Q: What does HSE06+D3 give for Sn$_{2}$S$_{3}$Se (#12)?
A: The total energy with respect to the P-1-ordered phase is -0.472 meV atom⁻¹.